orthorhombic Pt₃Cu₂Ga in Cmmm by r2SCAN => interband ε2 (3 eV) 13, interband ε2 (5 eV) 6.1
orthorhombic Y₂CuGe₃ in Pmm2 by r2SCAN => width of hyperbolic range 0.00 eV, mean interband ε2 from 800 to 2500 nm 25
orthorhombic ScHf₂Co₄Ge₄ in Immm by r2SCAN => sizes of spin moments (with spin-orbit coupling, Co) 0.95 μB
orthorhombic Y₂CuSn₃ in Fmmm, 119Sn Mössbauer resonance by r2SCAN => mean isomer shift against CaSnO3 or SnO2 1.73 mm/s
tetragonal BaPt₂Zn₂ in I4/mmm by r2SCAN (remark: metallic, and in good metals electrons carry most of the heat) => electronic thermal conductivity by Wiedemann Franz at 300 K 43 W/(m K), bulk over shear modulus 3.22, longitudinal sound speed 3.50 km/s, transverse sound speed 1.64 km/s, mean sound speed 1.84 km/s, Debye temperature 199 K, minimum lattice thermal conductivity 0.50 W/(m K)
BaSrGdNbO6 in P-1 by r2SCAN => field gradient Vzz (Ba) 3.28 ×10²¹ V/m², field gradient's asymmetry (Ba) 0.94, quadrupole coupling size (Ba) 18.7 MHz, highest NQR line (Ba) 10.6 MHz, field gradient Vzz (Sr) -6.80 ×10²¹ V/m², field gradient's asymmetry (Sr) 0.33
monoclinic NiPt₃Si₄ in P2₁/m by r2SCAN => elastic constant (C46) -7.8 GPa
rhombohedral LaNiPd₂Ga₄ in R-3m by r2SCAN => mean Bader basin volume (La) 23.6 Å³, mean Bader basin volume (Ni) 12.7 Å³, mean Bader basin volume (Pd) 20.0 Å³, mean Bader basin volume (Ga) 15.7 Å³
triclinic C₁₂H₂₄MgO₂ in P-1 by r²SCAN+rVV10 => shear modulus 5.8 GPa, Young's modulus 15.2 GPa, Poisson ratio 0.30, density 1.23 g/cm³, hydrostatic bulk modulus 12.7 GPa, universal anisotropy index 1.6
triclinic C₁₀H₉NO₃S in P-1 by r²SCAN+rVV10 => electrons per atom (filled shells, C 2p) 2.8, band centre from the valence band top (filled shells, C 2p) -4.19 eV, electrons per atom (filled shells, H 1s) 0.7, band centre from the valence band top (filled shells, H 1s) -4.92 eV, electrons per atom (filled shells, O 2p) 4.7, band centre from the valence band top (filled shells, O 2p) -3.04 eV
orthorhombic perovskite CaRuO₃ by r2SCAN => unscreened plasma energy of free electrons 2.51 eV, least unscreened plasma energy over polarisations 2.42 eV, lowest plasmon 1.36 eV, width of clear window above plasmon 0.54 eV, sunlight absorbed by an opaque piece 67 %, daylight through a 10 nm film 70 %
monoclinic Y₄CI₅ in C2/m by r²SCAN+rVV10 => permittivity at 633 nm (ε1) 5.2, permittivity at 633 nm (ε2) 5.0
trigonal ZrNiPdAl in P-3m1 by r2SCAN => bulk modulus 158 GPa
YMgCu2 in Fm-3m by r2SCAN => mean Bader charge (Y) 1.54 e, mean Bader charge (Mg) 1.49 e, mean Bader charge (Cu) -1.52 e
FeAsP in Pmn21 by r2SCAN => field gradient Vzz (Fe) 10.2 ×10²¹ V/m², field gradient's asymmetry (Fe) 0.96, field gradient Vzz (As) -18.3 ×10²¹ V/m², field gradient's asymmetry (As) 0.83, quadrupole coupling size (As) 137 MHz, highest NQR line (As) 76.0 MHz
Sr2Pt2Zn3 in C2/m by r2SCAN => electrons per atom (filled shells, Pt 5d) 9.5, band centre from the Fermi level (filled shells, Pt 5d) -3.17 eV, electrons per atom (filled shells, Zn 3d) 10, band centre from the Fermi level (filled shells, Zn 3d) -7.30 eV
monoclinic C₇H₆S₄ in P2₁/c by r²SCAN+rVV10 => electron mass (along b) 1.8 m_e, electron mass (along c) 2.3 m_e
cubic CeRu₄P₁₂ in Im-3 by HSE06 => calculated band gap 0.33 eV; vs observed: band gap 0.09 eV (filled skutterudite, resistivity)
GdZnSn2 in P4/nmm by r2SCAN => states at Fermi level with spin-orbit coupling 0.35 per eV per atom
hexagonal Zr₃RhCu₂Al₃ in P-62m by r2SCAN => volume 16.8 Å³ per atom
Y3ScZn2 in P4/mmm by r2SCAN => magnetisation 0.18 T, spin polarisation at Fermi level 39 %
hexagonal La₁₀Ge₃P₃ in P-62m by r2SCAN => mean Bader basin volume (La) 26.2 Å³, mean Bader basin volume (Ge) 33.7 Å³, mean Bader basin volume (P) 30.6 Å³
tetragonal V₂CoRh in P4/mmm by r2SCAN => absorption of a small sphere in water (400 to 700 nm) 8.5 μm²/μm³, absorption of a small sphere in water (700 to 1350 nm) 3.1 μm²/μm³
triclinic K₂MnSnCl₆ in P-1 by r²SCAN+U+rVV10 => distance to the next valence band of its spin 0.32 eV